Calculated properties

Formula, System, Method, Remark, Result
"bare cubic TaN(100), distorted", "reaction Hf(NEtMe)4 → C12H31HfN4* + H* (by C-H scission, on the surface's metal atoms; Hf(NEtMe)4 = tetrakis(ethylmethylamido)hafnium), 1.54 nm² cell", rev-vdW-DF2//r²SCAN+rVV10, not checked against measurements; a structure isn't fully relaxed; its electronic state is in doubt; the ideal slab's distortion is peculiar to this cell, reaction energy to the adsorbed products relative to the separated reactants (annealed surface) -3.66 eV
amorphous HfO2 surface bearing 6.7 OH groups per nm², "HfCl4 adsorbed on a full inhibitor layer of pinacolborane (bound by HBpin + H* → BC6H12O2* + H2; 3.3 per nm²), less one molecule per cell,, 1.19 nm² supercell, gas pressure 10 Pa", transition-state theory on ωB97M-V//r²SCAN+rVV10, not checked against measurements; it binds more strongly between the inhibitors; one patch of a glass that a learned potential made; with estimated vibrations, "log10 of the equilibrium fractional coverage of the molecular (non-dissociated) precursor state at 250 °C, ignoring its reactions -7.1"
clean ruthenium (0001) surface, "reaction Co(iPr-amd)2 → Co(iPr-amd)* + iPr-amd* (Co(iPr-amd)2 = bis(N,N'-diisopropylacetamidinato)cobalt), 1.57 nm² supercell, gas pressure 10 Pa", transition-state theory on r²SCAN+rVV10, this method missed its lab check on sticking probabilities; a higher saddle may lie on the way; crowded by its periodic images; the adsorbed molecule has a nearly broken bond; with estimated vibrations, "log10 of the pre-exponential factor for the reaction from the adsorbed state in s⁻¹ at 250 °C 15.3; log k (base 10, k in s⁻¹) for the surface reaction from the adsorbed state at 250 °C 9.5"
"TiN(111) terminated by a full O overlayer where the next N plane would sit, with one H per three O", "reaction Mo(PhEt)2 → MoC8H10(H)* + C8H10* (addition of the surface's O-H to its PhEt ligand and its Mo, with what it took from the surface in brackets, in which further bonds part too; Mo(PhEt)2 = bis(ethylbenzene)molybdenum), 1.62 nm² supercell, gas pressure 10 Pa", transition-state theory on rev-vdW-DF2//r²SCAN+rVV10, this method missed its lab check on sticking probabilities; other bonds change too, "log10 of the net rate per site in s⁻¹ at 150 °C, ignoring competing reactions -10.9; log10 of the net rate per site in s⁻¹ at 250 °C, ignoring competing reactions -9.1; log10 of the net rate per site in s⁻¹ at 350 °C, ignoring competing reactions -7.8; log10 of the net rate per site in s⁻¹ at 450 °C, ignoring competing reactions -6.9"
(2×1) oxygen-covered Mo(110) surface (½ ML in threefold sites), "reaction [C4H9S]* + Ru(tmm)(CO)3 → [C4H9S]Ru(tmm)(CO)2* + CO (Ru(tmm)(CO)3 = tricarbonyl(trimethylenemethane)ruthenium) at a full inhibitor layer of butanethiol (bound by BuSH → C4H9S* + ½ H2; 5.0 per nm²), 1.82 nm² supercell, gas pressure 10 Pa", transition-state theory on r²SCAN+rVV10, "not checked against measurements; from a constrained structure, not a true saddle; the final products' energy is unknown; with estimated vibrations", "log10 of the net rate per site in s⁻¹ at 150 °C, ignoring competing reactions -33.7; log10 of the net rate per site in s⁻¹ at 250 °C, ignoring competing reactions -27.5; log10 of the net rate per site in s⁻¹ at 350 °C, ignoring competing reactions -23.2"
clean cobalt (0001) surface, "reaction CoCp2 → C10H9Co* + H* (by C-H scission; CoCp2 = bis(cyclopentadienyl)cobalt) at a full inhibitor layer of aniline (bound by aniline → C6H6N* + ½ H2; 2.0 per nm²), less one molecule per cell,, 1.47 nm² supercell, gas pressure 10 Pa", transition-state theory on optB88-vdW//r²SCAN+rVV10, not checked against measurements; an unconfirmed saddle; with estimated vibrations, Arrhenius activation energy referenced to the adsorbed state at 250 °C 0.23 eV; log10 of the reaction probability per impingement at T = 250 °C 0.0
clean C54-TiSi2(001) surface, "reaction Ru(acac)3 → C15H20O6Ru* + H* (by C-H scission; Ru(acac)3 = tris(acetylacetonato)ruthenium), slab cell with a surface area of 1.57 nm²", rev-vdW-DF2//r²SCAN+rVV10, r2SCAN+rVV10 missed its lab check on barriers; crowded by its periodic images; other bonds change too; the slab has a lower form, TS energy relative to separated reactants -5.37 eV
amorphous Si3N4 with 4.3 NH2 and 4.3 NH per nm², "reaction [C9H21NO3Si]H* + Ru(EtCp)2 → [C9H21NO3Si]Ru(EtCp)* + EtCpH (Ru(EtCp)2 = bis(ethylcyclopentadienyl)ruthenium) at a full inhibitor layer of (3-aminopropyl)triethoxysilane (bound by APTES → SiC9H22NO3* + H*; 1.7 per nm²), 1.16 nm² cell", r²SCAN+rVV10, not checked against measurements; a spectator ligand has slipped on or left its metal; an unconfirmed saddle; its edge-sharing tetrahedra may be unusually reactive; one patch of a glass that a learned potential made; the reference layer relaxed to a lower form; the slab has a lower form, TS energy relative to separated reactants 2.85 eV; activation barrier from the adsorbed state 3.77 eV
"Ge(100)-(2×1), with one H on each dimer atom", "reaction Ge-H* + HfCl4 → Ge-HfCl3* + HCl, 1.28 nm² cell, gas at 10 Pa", transition-state theory on HSE06-D3(BJ)//r²SCAN+rVV10, r2SCAN+rVV10 missed its lab check on sticking probabilities; with estimated vibrations, "log10 of the net rate per site in s⁻¹ at 150 °C, ignoring competing reactions -8.1; log10 of the net rate per site in s⁻¹ at 250 °C, ignoring competing reactions -6.4; log10 of the net rate per site in s⁻¹ at 350 °C, ignoring competing reactions -5.3; log10 of the net rate per site in s⁻¹ at 450 °C, ignoring competing reactions -4.4"
amorphous MoO3 with 4.1 OH per nm² (a model of molybdenum's native oxide), "reaction [C2H5O]* + Ru(tmm)(CO)3 → [C2H5O]Ru(tmm)(CO)2* + CO (Ru(tmm)(CO)3 = tricarbonyl(trimethylenemethane)ruthenium) at a full inhibitor layer of ethanol (bound by EtOH + OH* → C2H5O* + H2O; 3.4 per nm²), 1.46 nm² cell, gas at 10 Pa", transition-state theory on optB88-vdW//r²SCAN+rVV10, not checked against measurements; a higher saddle may lie on the way; a structure isn't fully relaxed; no saddle was found; one patch of a glass that a learned potential made; the products lie above the transition state; with estimated vibrations, "log10 of the net rate per site in s⁻¹ at 150 °C, ignoring competing reactions -10.8; log10 of the net rate per site in s⁻¹ at 250 °C, ignoring competing reactions -8.3; log10 of the net rate per site in s⁻¹ at 350 °C, ignoring competing reactions -6.7"
(110)-oriented silicon terminated with one hydrogen per topmost surface atom, "tetrakis(ethylmethylamido)hafnium adsorbed, slab cell with a surface area of 1.25 nm²", ωB97M-V//r²SCAN+rVV10, not checked against measurements; crowded by its periodic images, molecular adsorption energy (negative if bound) -0.86 eV
clean tungsten (110) surface, "(cyclopentadienyl)tris(dimethylamido)zirconium adsorbed on a full inhibitor layer of aniline (bound by aniline → C6H6N* + ½ H2; 2.7 per nm²), less one molecule per cell,, 1.48 nm² supercell, gas pressure 10 Pa", transition-state theory on r²SCAN+rVV10, not checked against measurements; with estimated vibrations, "log10 of the equilibrium fractional coverage of the molecular (non-dissociated) precursor state at 250 °C, ignoring its reactions -2.2"
clean copper (111) surface, "reaction Ru(EtCp)2 → Ru(EtCp)* + EtCp* (Ru(EtCp)2 = bis(ethylcyclopentadienyl)ruthenium) at a full inhibitor layer of 1,3-diisopropylimidazol-2-ylidene (bound by IiPr → IiPr*; 1.3 per nm²), less one molecule per cell,, 1.48 nm² supercell, gas pressure 10 Pa", transition-state theory on r²SCAN+rVV10, not checked against measurements; with estimated vibrations, "log10 of the net rate per site in s⁻¹ at 150 °C, ignoring competing reactions -10.9; log10 of the net rate per site in s⁻¹ at 250 °C, ignoring competing reactions -8.9; log10 of the net rate per site in s⁻¹ at 350 °C, ignoring competing reactions -7.6"
"OH-terminated wz-CoO(0001), 5.7 bridge-bonded OH per nm², a model for cobalt's native oxide", "reaction Ru(tmm)(CO)3 → C7H5O3Ru* + H* (by C-H scission, and then H2O leaves to the gas; Ru(tmm)(CO)3 = tricarbonyl(trimethylenemethane)ruthenium) at a full inhibitor layer of (dimethylamino)trimethylsilane (bound by SiMe3(NMe2) + H* → SiC3H9* + C2H7N; 2.8 per nm²), 1.40 nm² supercell, gas pressure 10 Pa", transition-state theory on HSE06-D3(BJ)//r²SCAN+rVV10, not checked against measurements; with estimated vibrations, Arrhenius-form activation energy for release of the gaseous product from the surface at 250 °C 1.12 eV; decadic logarithm of the rate constant for release of the gaseous product from the surface in s⁻¹ at 250 °C 6.0
"clean NiSi(010) (Pnma setting, b the shortest axis)", "tetrakis(dimethylamido)hafnium adsorbed on a full inhibitor layer of aniline (bound by aniline → C6H6N* + H*; 2.7 per nm²), less one molecule per cell,, slab cell with a surface area of 1.13 nm²", r²SCAN+rVV10, the slab has a lower form, nearest-neighbour distance from the molecule's H to surface Ni 2.55 Å; Hf height of the precursor above the pristine layer's top heavy atom 0.7 Å; Q_Bader(adsorbate) -0.05 e
amorphous InGaZnO4 surface bearing 6.9 OH groups per nm², "reaction O-H* + Hf(MeCp)2Me(OMe) → O-Hf(MeCp)2Me* + MeOH (Hf(MeCp)2Me(OMe) = methoxo(methyl)bis(methylcyclopentadienyl)hafnium), slab cell with a surface area of 1.16 nm²", r²SCAN+rVV10, one patch of a glass that a learned potential made; the slab has a lower form, "length of the Hf-O bond created by the reaction, measured in the product 1.93 Å"
amorphous Al2O3 surface bearing 7.2 OH groups per nm², "reaction [C8H18O3P]* + Mo(CO)6 → [C8H18O3P]Mo(CO)5* + CO at a full inhibitor layer of octylphosphonic acid (bound by OctPO3H2 → OctPO3H2*; 4.5 per nm²), less one molecule per cell,, slab cell with a surface area of 1.11 nm²", HSE06-D3(BJ)//r²SCAN+rVV10, not checked against measurements; one patch of a glass that a learned potential made; the reference layer relaxed to a lower form; the slab has a lower form, "TS energy relative to separated reactants 1.24 eV; activation barrier from the adsorbed state 1.86 eV; adsorbed-product state energy with respect to the isolated reactants 1.13 eV; overall reaction energy, separated reactants to separated products 0.38 eV"
bare Rh(111), "MoCl5 adsorbed on a full inhibitor layer of aniline (bound by aniline → C6H6N* + ½ H2; 3.0 per nm²), less one molecule per cell,, 0.99 nm² cell", r²SCAN+rVV10, not checked against measurements; r2SCAN+rVV10's magnetism here may be an artefact, molecular adsorption energy (negative if bound) -3.18 eV
"amorphous WO3 with 4.1 OH per nm² (a model of tungsten's native oxide), carrying the product of O-H* + Mo(NMe2)4 → O-Mo(NMe2)3* + HNMe2", "H2 adsorbed, slab cell with a surface area of 1.46 nm²", transition-state theory on r²SCAN+rVV10, not checked against measurements; one patch of a glass that a learned potential made; the precursor's own reaction is doubtful, log10(A_des / s⁻¹) for molecular desorption at 250 °C 12.6; log10 of the first-order rate constant for molecular desorption in s⁻¹ at 150 °C 12.6; log10 of the first-order rate constant for molecular desorption in s⁻¹ at 250 °C 12.6; log10 of the first-order rate constant for molecular desorption in s⁻¹ at 350 °C 12.6; log10 of the first-order rate constant for molecular desorption in s⁻¹ at 450 °C 12.6
"hydroxylated monoclinic ZrO2(-111), with 4.5 bridging OH per nm², carrying the product of O-H* + MoO2(acac)2 → O-MoO2(acac)* + Hacac", "reaction MoO2(acac)* + H2 → MoHO2* + Hacac, 1.33 nm² supercell, gas pressure 10 Pa", transition-state theory on rev-vdW-DF2//r²SCAN+rVV10, not checked against measurements, "log10 of the net rate per site in s⁻¹ at 150 °C, ignoring competing reactions -13.4; log10 of the net rate per site in s⁻¹ at 250 °C, ignoring competing reactions -10.3; log10 of the net rate per site in s⁻¹ at 350 °C, ignoring competing reactions -8.2; log10 of the net rate per site in s⁻¹ at 450 °C, ignoring competing reactions -6.7"
α-cristobalite SiO2(101) slab terminated with chlorine at 4.9 atoms/nm², "reaction Cl* + Hf(NEtMe)4 → NEtMe* + HfCl(NEtMe)3 (Hf(NEtMe)4 = tetrakis(ethylmethylamido)hafnium), slab cell with a surface area of 1.63 nm²", ωB97M-V//r²SCAN+rVV10, not checked against measurements, "overall reaction energy, separated reactants to separated products -1.10 eV; overall reaction energy, separated reactants to separated products (annealed surface) -1.21 eV"
"Si0.5Ge0.5(100), with OH on each dimer's Si and H on its Ge, on alternate sides of the row versus amorphous SiO2 with 4.1 OH per nm²", "initial uptake of tricarbonyl(trimethylenemethane)ruthenium with no inhibitor, at 10 Pa precursor", transition-state theory on optB88-vdW//r²SCAN+rVV10 (no better than guessing on published processes), "r2SCAN+rVV10 missed its lab check on sticking probabilities; first steps on ideal surfaces, not a film's selectivity; one patch of a glass that a learned potential made; the limits are for a further step that takes 1 s or no time; the reference surface relaxed to a lower form; the slab has a lower form; this approach missed its lab check on selectivity; uptake on hydroxylated SiGe is rough", lower limit of log10 of the uptake rate on hydroxylated SiGe over that on SiO2 (250 °C) -6.8; lower limit of log10 of the uptake rate on hydroxylated SiGe over that on SiO2 (350 °C) -7.8; upper limit of log10 of the uptake rate on hydroxylated SiGe over that on SiO2 (250 °C) -1.4; upper limit of log10 of the uptake rate on hydroxylated SiGe over that on SiO2 (350 °C) 0.9
wurtzite-phase ZnO(0001) hydroxylated to a coverage of 5.6 bridge-bonded OH per nm², "reaction [C4H9S]* + Hf(NMe2)4 → NMe2* + [C4H9S]Hf(NMe2)3 (Hf(NMe2)4 = tetrakis(dimethylamido)hafnium) at a full inhibitor layer of butanethiol (bound by BuSH + OH* → C4H9S* + H2O; 5.5 per nm²), less one molecule per cell,, 1.44 nm² supercell, gas pressure 10 Pa", transition-state theory on r²SCAN+rVV10, "not checked against measurements; from a constrained structure, not a true saddle; the polar slab has an unscreened field; with estimated vibrations", log10 of the pre-exponential factor for the reaction from the adsorbed state in s⁻¹ at 250 °C 7.7